With MACE-MPA-0 (machine-learned potential), we obtain for CoNi4Si10 in Immm a formation energy of -0.39 eV per atom.

With SevenNet-0 (machine-learned potential), we obtain for the (10-10) face of Li5Mg in P-62m (13.7 Å slab) a surface energy of 0.37 J/m².